Simulation summary

r2SCAN on HSE06 geometries predicts that Hf-site Mn (Mn$_{Hf}$) in monoclinic hafnia (P2$_1$/c) (spin-2 center in the -1 charge state, symmetry close to C1) has a total net spin on hafnium atoms of 0.04 electrons, a total net spin on manganese atoms of 3.79 electrons and a total net spin on oxygen atoms of 0.16 electrons. PBEsol on HSE06 geometries gives Hf-site La (La$_{Hf}$) in ordered Hf$_{0.5}$Zr$_{0.5}$O$_2$ (Pc) (ferroelectric orthorhombic phase with alternating (001) planes of Hf and Zr, q = +2, S = 3/2, near-C1 symmetry) (remark: a lower, rearranged state exists; the defect's images may have set the spin's place) a total net spin on hafnium atoms of -0.04 electrons, a total net spin on lanthanum atoms of 0.05 electrons, a total net spin on oxygen atoms of 3.02 electrons and a total net spin on zirconium atoms of -0.03 electrons.